Relaxed structures from a DFT study of atomic H adsorbed on Si-terminated CoSi2(111) precovered with 1.3 iPr-amd per nm²

They can include metastable forms and reference structures, such as a clean host or a free molecule. Learned potentials proposed many of the starting structures, and made any amorphous part.

A slab (C16Co48H35N4Si96), relaxed in rev-vdW-DF2 with the first 72 atoms held:
199
Lattice="13.1029 0 0 -6.5515 11.3475 0 0 0 27.5" pbc="T T F"
Si 4.368 0 6
Si 10.919 0 6
Si 1.092 1.891 6
Si 7.643 1.891 6
Si -2.184 3.783 6
Si 4.368 3.783 6
Si 1.092 5.674 6
Si 7.643 5.674 6
Si -2.184 7.565 6
Si 4.368 7.565 6
Si -5.46 9.456 6
Si 1.092 9.456 6
Co 2.184 0 6.772
Co 8.735 0 6.772
Co -1.092 1.891 6.772
Co 5.46 1.891 6.772
Co 2.184 3.783 6.772
Co 8.735 3.783 6.772
Co -1.092 5.674 6.772
Co 5.459 5.674 6.772
Co -4.368 7.565 6.772
Co 2.184 7.565 6.772
Co -1.092 9.456 6.772
Co 5.459 9.456 6.772
Si 0 0 7.544
Si 6.551 0 7.544
Si 3.276 1.891 7.544
Si 9.827 1.891 7.544
Si 0 3.783 7.544
Si 6.551 3.783 7.544
Si -3.276 5.674 7.544
Si 3.276 5.674 7.544
Si 0 7.565 7.544
Si 6.551 7.565 7.544
Si -3.276 9.456 7.544
Si 3.276 9.456 7.544
Si 2.184 0 9.088
Si 8.735 0 9.088
Si -1.092 1.891 9.088
Si 5.46 1.891 9.088
Si 2.184 3.783 9.088
Si 8.735 3.783 9.088
Si -1.092 5.674 9.088
Si 5.459 5.674 9.088
Si -4.368 7.565 9.088
Si 2.184 7.565 9.088
Si -1.092 9.456 9.088
Si 5.459 9.456 9.088
Co 0 0 9.861
Co 6.551 0 9.861
Co 3.276 1.891 9.861
Co 9.827 1.891 9.861
Co 0 3.783 9.861
Co 6.551 3.783 9.861
Co -3.276 5.674 9.861
Co 3.276 5.674 9.861
Co 0 7.565 9.861
Co 6.551 7.565 9.861
Co -3.276 9.456 9.861
Co 3.276 9.456 9.861
Si 4.368 0 10.633
Si 10.919 0 10.633
Si 1.092 1.891 10.633
Si 7.643 1.891 10.633
Si -2.184 3.783 10.633
Si 4.368 3.783 10.633
Si 1.092 5.674 10.633
Si 7.643 5.674 10.633
Si -2.184 7.565 10.633
Si 4.368 7.565 10.633
Si -5.46 9.456 10.633
Si 1.092 9.456 10.633
Si 6.532 0.009 12.18
Si 13.094 0 12.181
Si 3.281 1.897 12.179
Si 9.813 1.877 12.189
Si 0.008 3.772 12.181
Si 6.549 3.78 12.183
Si -3.27 5.664 12.177
Si 3.294 5.679 12.187
Si 0.006 7.555 12.178
Si 6.553 7.587 12.18
Si -3.287 9.477 12.187
Si 3.276 9.46 12.184
Co 1.102 1.88 12.933
Co 10.925 3.767 12.927
Co 1.105 5.663 12.931
Co 7.641 5.683 12.915
Co -2.182 7.561 12.912
Co 1.084 9.461 12.916
Co 4.355 0.026 12.981
Co 7.622 1.891 12.954
Co 4.379 3.782 12.953
Co 4.376 7.585 12.953
Co -5.474 9.482 12.985
Co 4.365 11.337 12.955
Si 12.015 1.877 13.712
Si 2.196 3.774 13.719
Si 8.741 3.781 13.686
Si -1.086 5.662 13.698
Si 5.47 5.691 13.71
Si -4.366 7.577 13.666
Si 2.182 7.562 13.692
Si -1.104 9.46 13.667
Si 2.165 11.343 13.711
Si 2.181 0.008 13.774
Si 5.458 1.901 13.788
Si 5.452 9.463 13.789
Si 1.079 1.916 15.215
Si -2.151 3.756 15.234
Si 1.096 5.627 15.24
Si 7.674 5.675 15.204
Si -2.168 7.526 15.206
Si 1.068 9.43 15.209
Si 4.371 0.028 15.289
Si 10.892 -0.001 15.259
Si 7.628 1.893 15.268
Si 4.376 3.803 15.254
Si 4.363 7.575 15.264
Si 7.617 9.474 15.298
Co -4.361 7.551 15.942
Co -1.096 9.438 15.945
Co 12.025 1.855 16.029
Co 2.209 3.743 16.042
Co 8.773 3.775 15.984
Co -1.079 5.645 16.011
Co 5.481 5.699 16.017
Co 2.162 7.527 15.992
Co 2.141 11.339 16.02
Co 2.179 0.015 16.17
Co 5.47 1.935 16.173
Co 5.403 9.454 16.168
Si 6.639 3.871 16.594
Si -3.259 5.673 16.648
Si -3.249 9.396 16.602
Si 3.15 9.423 16.604
Si 0.005 0.026 16.716
Si 9.822 1.884 16.674
Si 0.011 3.761 16.707
Si 3.28 5.676 16.675
Si -0.016 7.549 16.652
Si 6.559 7.562 16.715
Si -0.017 11.334 16.713
Si 3.238 1.896 16.752
H 2.308 0.465 17.645
N 4.592 1.866 18.099
N 5.946 10.206 18.067
H 4.654 3.929 18.203
H 4.109 11.144 18.246
N 6.951 8.117 18.484
N -0.659 11.29 18.494
H 7.5 6.16 18.719
H 0.767 9.841 18.686
C 6.836 9.383 18.806
C 4.903 0.719 18.866
C 4.629 3.125 18.957
C 4.855 10.772 18.969
H 6.801 2.952 19.139
H -3.5 7.594 19.062
H -1.584 8.794 19.086
H 3.959 8.787 19.178
H -0.688 1.341 19.283
H 2.466 3.17 19.294
C 7.515 7.053 19.372
C 0.001 10.264 19.362
C 11.789 0.627 19.838
C 5.925 3.195 19.76
C 3.398 3.415 19.826
C -0.848 9.085 19.848
H -4.411 9.719 19.772
C 4.213 9.663 19.796
H -5.527 11.095 19.847
C -4.147 7.211 19.863
C -5.461 10.007 19.904
H 3.079 0.863 19.961
H 3.373 4.501 20.014
H -0.181 8.223 19.999
C 4.082 0.447 20.092
H 7.967 0.391 20.118
H 10.86 1.159 20.1
H 6.054 4.217 20.137
H 9.33 6.213 20.135
H 5.528 6.599 20.147
H 3.286 10.043 20.245
H -2.553 10.72 20.269
C 6.54 6.812 20.525
C 0.73 10.97 20.506
H 5.916 2.521 20.631
H 4.869 9.335 20.618
H 12.282 0.344 20.779
H 3.418 2.911 20.802
H -4.063 7.853 20.752
H -1.354 9.281 20.805
H 7.323 9.682 20.908
H 4.521 0.902 20.994
H 6.886 5.954 21.119
H 1.311 10.23 21.074
H 6.58 0.097 21.207
H 6.486 7.678 21.201

A slab (C16Co48H35N4Si96), relaxed in rev-vdW-DF2 with the first 72 atoms held:
199
Lattice="13.1029 0 0 -6.5515 11.3475 0 0 0 27.5" pbc="T T F"
Si 4.368 0 6
Si 10.919 0 6
Si 1.092 1.891 6
Si 7.643 1.891 6
Si -2.184 3.783 6
Si 4.368 3.783 6
Si 1.092 5.674 6
Si 7.643 5.674 6
Si -2.184 7.565 6
Si 4.368 7.565 6
Si -5.46 9.456 6
Si 1.092 9.456 6
Co 2.184 0 6.772
Co 8.735 0 6.772
Co -1.092 1.891 6.772
Co 5.46 1.891 6.772
Co 2.184 3.783 6.772
Co 8.735 3.783 6.772
Co -1.092 5.674 6.772
Co 5.459 5.674 6.772
Co -4.368 7.565 6.772
Co 2.184 7.565 6.772
Co -1.092 9.456 6.772
Co 5.459 9.456 6.772
Si 0 0 7.544
Si 6.551 0 7.544
Si 3.276 1.891 7.544
Si 9.827 1.891 7.544
Si 0 3.783 7.544
Si 6.551 3.783 7.544
Si -3.276 5.674 7.544
Si 3.276 5.674 7.544
Si 0 7.565 7.544
Si 6.551 7.565 7.544
Si -3.276 9.456 7.544
Si 3.276 9.456 7.544
Si 2.184 0 9.088
Si 8.735 0 9.088
Si -1.092 1.891 9.088
Si 5.46 1.891 9.088
Si 2.184 3.783 9.088
Si 8.735 3.783 9.088
Si -1.092 5.674 9.088
Si 5.459 5.674 9.088
Si -4.368 7.565 9.088
Si 2.184 7.565 9.088
Si -1.092 9.456 9.088
Si 5.459 9.456 9.088
Co 0 0 9.861
Co 6.551 0 9.861
Co 3.276 1.891 9.861
Co 9.827 1.891 9.861
Co 0 3.783 9.861
Co 6.551 3.783 9.861
Co -3.276 5.674 9.861
Co 3.276 5.674 9.861
Co 0 7.565 9.861
Co 6.551 7.565 9.861
Co -3.276 9.456 9.861
Co 3.276 9.456 9.861
Si 4.368 0 10.633
Si 10.919 0 10.633
Si 1.092 1.891 10.633
Si 7.643 1.891 10.633
Si -2.184 3.783 10.633
Si 4.368 3.783 10.633
Si 1.092 5.674 10.633
Si 7.643 5.674 10.633
Si -2.184 7.565 10.633
Si 4.368 7.565 10.633
Si -5.46 9.456 10.633
Si 1.092 9.456 10.633
Si -0.001 0.007 12.172
Si 3.243 1.886 12.182
Si 9.828 1.897 12.175
Si 0.018 3.802 12.185
Si 6.551 3.783 12.174
Si -3.261 5.648 12.184
Si 3.272 5.679 12.17
Si 0.002 7.569 12.174
Si 6.523 7.568 12.186
Si -3.281 9.455 12.178
Si 3.284 9.484 12.185
Si 0.002 11.323 12.187
Co 7.639 1.887 12.915
Co 4.361 3.783 12.912
Co 7.647 5.676 12.919
Co -2.186 7.559 12.913
Co 7.638 9.462 12.934
Co -2.194 11.346 12.926
Co 10.936 0.043 12.969
Co 1.056 1.892 12.98
Co -2.157 3.752 12.971
Co 1.11 5.713 12.968
Co 4.324 7.574 12.974
Co 1.11 9.429 12.973
Si 8.734 0.005 13.694
Si 5.45 1.885 13.686
Si 2.186 3.79 13.681
Si 8.735 3.777 13.693
Si -1.086 5.675 13.693
Si 5.453 5.673 13.67
Si 8.729 7.564 13.691
Si -1.099 9.451 13.698
Si 5.459 9.468 13.671
Si -4.377 11.345 13.725
Si -1.085 1.896 13.836
Si 2.184 7.571 13.835
Si 7.606 1.89 15.205
Si 4.386 3.78 15.209
Si 7.645 5.656 15.22
Si -2.217 7.547 15.198
Si -2.189 11.338 15.221
Si 10.959 0.047 15.281
Si 1.055 1.858 15.297
Si 10.925 3.755 15.281
Si 1.139 5.715 15.284
Si 4.321 7.528 15.303
Si -5.448 9.446 15.25
Si 1.088 9.429 15.283
Co 5.459 5.653 15.949
Co 5.456 9.431 15.941
Co 5.444 1.874 15.998
Co 2.195 3.752 15.958
Co 8.737 3.772 15.995
Co -1.091 5.659 15.988
Co 8.728 7.543 16.001
Co -1.105 9.452 16.003
Co 2.177 11.338 15.989
Co -4.371 11.324 16.066
Co 12.009 1.884 16.405
Co 2.169 7.561 16.402
Si 3.3 1.909 16.643
Si 9.707 1.872 16.628
Si 0.075 3.854 16.6
Si -0.127 7.547 16.627
Si 6.548 7.532 16.628
Si 3.34 9.53 16.591
Si 6.54 0.01 16.659
Si 6.559 3.768 16.654
Si 9.821 5.679 16.676
Si -3.261 9.397 16.656
Si 3.301 5.599 16.761
Si 6.546 11.258 16.774
H 2.554 0.588 17.495
H -2.139 3.733 18.224
H 1.105 9.389 18.224
H 4.388 3.933 18.383
N 2.178 7.659 18.448
H 7.581 9.557 18.403
N -1.123 1.97 18.455
N 3.331 5.662 18.574
N 6.527 11.292 18.587
C -1.801 3.143 19.09
C 1.467 8.81 19.087
C -0.572 1.018 19.2
C 4.02 4.526 19.239
C 2.776 6.73 19.189
H 5.377 8.92 19.237
H 2.225 3.314 19.344
H 0.038 4.305 19.301
H -0.35 7.618 19.335
H 3.263 10.039 19.298
C 7.175 10.132 19.256
H 9.457 1.995 19.357
H 5.875 5.635 19.45
H -4.094 11.246 19.647
C 10.012 2.804 19.857
H 9.361 3.692 19.856
C -0.881 4.091 19.871
C 0.196 8.419 19.858
C 6.183 9.183 19.938
H -0.472 9.294 19.9
C 2.351 9.795 19.865
C 3.074 3.583 19.991
C 5.277 4.913 20.025
H -1.408 5.051 20.003
H 1.79 10.736 19.988
C -4.713 10.473 20.127
H 3.62 2.658 20.238
H 5.893 4.011 20.17
H 6.71 8.256 20.213
H -4.093 9.569 20.231
C -0.47 1.115 20.702
C 2.917 6.853 20.685
H 10.175 2.513 20.905
H -0.597 3.718 20.864
H 2.683 3.998 20.932
H 3.865 7.363 20.919
H 0.381 8.089 20.891
H 2.644 9.441 20.863
H 5.735 9.598 20.854
H 0.5 1.558 20.973
H 5.062 5.333 21.017
H 11.845 1.734 21.127
H 2.105 7.428 21.128
H -4.981 10.81 21.137
H 12.576 0.127 21.165
H 2.94 5.872 21.163

A slab (C16Co48H35N4Si96), relaxed in rev-vdW-DF2 with the first 72 atoms held:
199
Lattice="13.1029 0 0 -6.5515 11.3475 0 0 0 27.5" pbc="T T F"
Si 4.368 0 6
Si 10.919 0 6
Si 1.092 1.891 6
Si 7.643 1.891 6
Si -2.184 3.783 6
Si 4.368 3.783 6
Si 1.092 5.674 6
Si 7.643 5.674 6
Si -2.184 7.565 6
Si 4.368 7.565 6
Si -5.46 9.456 6
Si 1.092 9.456 6
Co 2.184 0 6.772
Co 8.735 0 6.772
Co -1.092 1.891 6.772
Co 5.46 1.891 6.772
Co 2.184 3.783 6.772
Co 8.735 3.783 6.772
Co -1.092 5.674 6.772
Co 5.459 5.674 6.772
Co -4.368 7.565 6.772
Co 2.184 7.565 6.772
Co -1.092 9.456 6.772
Co 5.459 9.456 6.772
Si 0 0 7.544
Si 6.551 0 7.544
Si 3.276 1.891 7.544
Si 9.827 1.891 7.544
Si 0 3.783 7.544
Si 6.551 3.783 7.544
Si -3.276 5.674 7.544
Si 3.276 5.674 7.544
Si 0 7.565 7.544
Si 6.551 7.565 7.544
Si -3.276 9.456 7.544
Si 3.276 9.456 7.544
Si 2.184 0 9.088
Si 8.735 0 9.088
Si -1.092 1.891 9.088
Si 5.46 1.891 9.088
Si 2.184 3.783 9.088
Si 8.735 3.783 9.088
Si -1.092 5.674 9.088
Si 5.459 5.674 9.088
Si -4.368 7.565 9.088
Si 2.184 7.565 9.088
Si -1.092 9.456 9.088
Si 5.459 9.456 9.088
Co 0 0 9.861
Co 6.551 0 9.861
Co 3.276 1.891 9.861
Co 9.827 1.891 9.861
Co 0 3.783 9.861
Co 6.551 3.783 9.861
Co -3.276 5.674 9.861
Co 3.276 5.674 9.861
Co 0 7.565 9.861
Co 6.551 7.565 9.861
Co -3.276 9.456 9.861
Co 3.276 9.456 9.861
Si 4.368 0 10.633
Si 10.919 0 10.633
Si 1.092 1.891 10.633
Si 7.643 1.891 10.633
Si -2.184 3.783 10.633
Si 4.368 3.783 10.633
Si 1.092 5.674 10.633
Si 7.643 5.674 10.633
Si -2.184 7.565 10.633
Si 4.368 7.565 10.633
Si -5.46 9.456 10.633
Si 1.092 9.456 10.633
Si -0.011 0.021 12.187
Si 3.274 1.885 12.184
Si 9.819 1.893 12.178
Si 0.01 3.784 12.183
Si 6.543 3.769 12.187
Si -3.263 5.696 12.179
Si 3.275 5.662 12.178
Si 0.021 7.567 12.188
Si 6.553 7.578 12.176
Si -3.275 9.461 12.172
Si 3.263 9.467 12.186
Si 0.005 11.342 12.182
Co -2.181 3.79 12.915
Co 7.648 5.683 12.915
Co -2.165 7.59 12.941
Co 4.362 7.567 12.915
Co -5.458 9.476 12.923
Co -2.178 11.339 12.937
Co 10.899 0.009 12.95
Co 1.095 1.904 12.955
Co 7.643 1.871 12.967
Co 4.349 3.768 12.969
Co 1.105 5.66 12.955
Co 1.094 9.464 12.973
Si 2.187 0.014 13.722
Si 5.457 1.883 13.725
Si 12.001 1.901 13.711
Si 8.733 3.786 13.661
Si -1.087 5.687 13.694
Si 5.46 5.669 13.657
Si -4.361 7.582 13.7
Si 2.191 7.557 13.716
Si 5.458 9.466 13.684
Si 2.179 3.776 13.788
Si -1.078 9.468 13.759
Si 2.185 11.343 13.789
Si -2.198 3.816 15.207
Si 7.658 5.71 15.217
Si -2.184 7.616 15.241
Si 4.399 7.566 15.206
Si -5.455 9.487 15.213
Si -2.197 11.327 15.219
Si 10.912 0.01 15.261
Si 1.084 1.887 15.262
Si 7.663 1.876 15.277
Si 4.337 3.775 15.285
Si 1.106 5.655 15.262
Si 1.082 9.456 15.283
Co 8.742 3.81 15.938
Co 5.471 5.689 15.931
Co 2.201 0.029 16.046
Co 5.461 1.883 16.044
Co 11.984 1.91 16.02
Co -1.105 5.725 15.995
Co 2.21 7.543 16.026
Co -4.356 7.606 16.013
Co 5.49 9.469 15.983
Co -1.069 9.49 16.149
Co 2.139 3.769 16.182
Co 2.214 11.32 16.173
Si -0.117 3.826 16.601
Si 6.561 3.806 16.6
Si -3.284 5.701 16.635
Si 6.563 7.572 16.644
Si 3.362 9.377 16.594
Si 13.095 0.01 16.676
Si 6.523 0.056 16.738
Si 9.834 1.92 16.716
Si 3.295 5.671 16.709
Si 0.041 7.537 16.672
Si -3.325 9.482 16.714
Si 3.34 1.857 16.759
H -1.798 9.443 17.564
N 7.86 0.077 18.071
N 2.645 3.051 18.096
H 0.84 2.053 18.203
H 1.413 9.365 18.264
N 9.159 1.994 18.489
N 3.647 5.145 18.491
H 10.58 3.446 18.724
H 4.173 7.109 18.682
C 8.117 1.268 18.806
C 3.478 3.899 18.862
C 1.548 2.437 18.957
H 8.282 4.556 19.026
C 1.4 10.205 18.978
H 6.267 5.606 19.071
H 3.575 10.43 19.103
H 0.581 4.389 19.154
H 2.609 0.55 19.281
C 9.79 3.023 19.372
C 4.199 6.233 19.358
H -0.748 10.144 19.416
H 6.875 2.715 19.726
H 6.246 1.06 19.812
C 1.928 1.226 19.818
C 0.828 3.509 19.77
C 8.926 4.196 19.839
C 5.649 6.097 19.835
C 2.714 10.21 19.754
C 7.153 1.665 19.88
H 4.303 2.255 19.93
C 0.213 9.953 19.915
H 1.006 0.652 20.01
H 6.057 7.109 19.982
C 4.129 3.325 20.084
H 9.6 5.023 20.112
H 2.215 6.708 20.121
H 11.159 1.533 20.187
H -0.112 3.092 20.152
H 0.225 8.886 20.19
H 2.871 9.22 20.202
H 5.084 3.815 20.28
C 10.471 2.313 20.544
C 3.226 6.503 20.506
H 1.416 3.845 20.638
H 2.697 10.947 20.573
H 8.317 3.957 20.722
H 2.358 1.494 20.793
H 5.742 5.565 20.794
H 0.266 10.534 20.848
H 7.575 1.567 20.894
H 3.501 3.44 20.982
H 11.039 3.048 21.132
H 3.573 7.377 21.077
H 9.736 1.849 21.219
H 3.173 5.655 21.204

A slab (C16Co48H35N4Si96), relaxed in rev-vdW-DF2 with the first 72 atoms held:
199
Lattice="13.1029 0 0 -6.5515 11.3475 0 0 0 27.5" pbc="T T F"
Si 4.368 0 6
Si 10.919 0 6
Si 1.092 1.891 6
Si 7.643 1.891 6
Si -2.184 3.783 6
Si 4.368 3.783 6
Si 1.092 5.674 6
Si 7.643 5.674 6
Si -2.184 7.565 6
Si 4.368 7.565 6
Si -5.46 9.456 6
Si 1.092 9.456 6
Co 2.184 0 6.772
Co 8.735 0 6.772
Co -1.092 1.891 6.772
Co 5.46 1.891 6.772
Co 2.184 3.783 6.772
Co 8.735 3.783 6.772
Co -1.092 5.674 6.772
Co 5.459 5.674 6.772
Co -4.368 7.565 6.772
Co 2.184 7.565 6.772
Co -1.092 9.456 6.772
Co 5.459 9.456 6.772
Si 0 0 7.544
Si 6.551 0 7.544
Si 3.276 1.891 7.544
Si 9.827 1.891 7.544
Si 0 3.783 7.544
Si 6.551 3.783 7.544
Si -3.276 5.674 7.544
Si 3.276 5.674 7.544
Si 0 7.565 7.544
Si 6.551 7.565 7.544
Si -3.276 9.456 7.544
Si 3.276 9.456 7.544
Si 2.184 0 9.088
Si 8.735 0 9.088
Si -1.092 1.891 9.088
Si 5.46 1.891 9.088
Si 2.184 3.783 9.088
Si 8.735 3.783 9.088
Si -1.092 5.674 9.088
Si 5.459 5.674 9.088
Si -4.368 7.565 9.088
Si 2.184 7.565 9.088
Si -1.092 9.456 9.088
Si 5.459 9.456 9.088
Co 0 0 9.861
Co 6.551 0 9.861
Co 3.276 1.891 9.861
Co 9.827 1.891 9.861
Co 0 3.783 9.861
Co 6.551 3.783 9.861
Co -3.276 5.674 9.861
Co 3.276 5.674 9.861
Co 0 7.565 9.861
Co 6.551 7.565 9.861
Co -3.276 9.456 9.861
Co 3.276 9.456 9.861
Si 4.368 0 10.633
Si 10.919 0 10.633
Si 1.092 1.891 10.633
Si 7.643 1.891 10.633
Si -2.184 3.783 10.633
Si 4.368 3.783 10.633
Si 1.092 5.674 10.633
Si 7.643 5.674 10.633
Si -2.184 7.565 10.633
Si 4.368 7.565 10.633
Si -5.46 9.456 10.633
Si 1.092 9.456 10.633
Si 6.547 0.002 12.172
Si 3.284 1.892 12.176
Si 9.796 1.892 12.185
Si -0.003 3.778 12.175
Si 6.567 3.812 12.183
Si 3.288 5.648 12.184
Si -3.274 5.691 12.173
Si -0.033 7.563 12.186
Si 6.55 7.571 12.174
Si -3.257 9.485 12.18
Si 3.262 9.454 12.177
Si 6.563 11.325 12.183
Co 10.919 0.001 12.916
Co 1.091 1.886 12.915
Co 10.91 3.786 12.924
Co 1.093 5.671 12.914
Co 4.362 7.561 12.916
Co 1.071 9.452 12.935
Co 4.392 0.034 12.979
Co 7.6 1.899 12.973
Co 4.395 3.754 12.971
Co 7.661 5.719 12.97
Co -2.218 7.585 12.987
Co -5.436 9.428 12.961
Si 2.19 0.003 13.693
Si 12.005 1.889 13.688
Si 2.184 3.776 13.691
Si 8.736 3.796 13.675
Si -1.096 5.673 13.677
Si 5.462 5.679 13.696
Si 2.171 7.559 13.689
Si -1.091 9.468 13.737
Si 5.453 9.452 13.686
Si 2.175 11.344 13.666
Si 5.464 1.899 13.837
Si -4.361 7.575 13.832
Si 1.061 1.884 15.204
Si -2.172 3.765 15.239
Si 1.101 5.658 15.213
Si 4.335 7.558 15.204
Si 4.375 11.342 15.218
Si 4.413 0.057 15.284
Si 7.609 1.867 15.3
Si 4.374 3.758 15.281
Si 7.687 5.728 15.283
Si -2.216 7.54 15.303
Si 1.079 9.436 15.25
Si 7.617 9.44 15.257
Co 8.739 3.771 15.95
Co 2.192 11.328 15.937
Co 12.011 1.877 16
Co 2.186 3.772 15.992
Co -1.089 5.662 15.955
Co 5.457 5.665 15.99
Co 2.18 7.55 15.998
Co 5.455 9.45 15.991
Co -4.366 11.33 15.987
Co -1.087 9.454 16.076
Co 5.452 1.888 16.411
Co -4.372 7.579 16.399
Si 3.155 1.873 16.63
Si 9.829 1.869 16.631
Si 6.624 3.862 16.601
Si 0.026 7.507 16.648
Si 6.432 7.551 16.624
Si 3.285 9.446 16.641
Si -3.252 9.53 16.568
Si -0.007 0.01 16.676
Si 0.012 3.775 16.656
Si 9.853 5.61 16.749
Si 3.264 5.681 16.674
Si 0.07 11.309 16.776
H -1.811 9.471 17.517
H 4.388 3.724 18.229
H 7.667 9.399 18.234
H -2.166 3.931 18.366
N -4.342 7.679 18.444
H 1.189 9.657 18.402
N 5.483 2.007 18.455
N 6.677 0.036 18.588
N -3.205 5.672 18.562
C 4.761 3.152 19.093
C -5.064 8.818 19.093
C 6.115 1.104 19.198
C -2.524 4.53 19.224
C -3.743 6.747 19.18
H 9.262 0.047 19.342
H 2.94 1.964 19.319
H 8.774 3.336 19.328
H 6.567 4.365 19.33
H 6.224 7.619 19.317
H -3.267 10.047 19.335
C 0.853 10.273 19.257
H -0.661 5.627 19.439
H -0.939 9.068 19.519
C 3.498 2.741 19.865
H 2.836 3.618 19.949
C 5.631 4.152 19.87
H 5.078 5.103 19.94
C 6.775 8.403 19.861
H 6.107 9.276 19.937
C -4.193 9.809 19.88
C 9.621 3.6 19.979
C -1.26 4.9 20.008
C 2.138 10.7 19.975
H -4.755 10.751 19.982
H -0.649 3.993 20.136
C -0.037 9.339 20.087
H 2.763 9.808 20.143
H 10.155 2.671 20.234
H 0.523 8.413 20.292
C 6.287 1.259 20.689
C -3.577 6.877 20.673
H 7.205 1.834 20.889
H 3.695 2.37 20.881
H 5.88 3.83 20.89
H 9.229 4.029 20.913
H -2.626 7.391 20.888
H 6.967 8.039 20.881
H -3.925 9.464 20.888
H -1.466 5.307 21.007
H 1.955 11.17 20.951
H 5.451 1.787 21.145
H 8.721 7.452 21.128
H -0.346 9.759 21.055
H 6.386 0.29 21.18
H 9.56 5.899 21.155
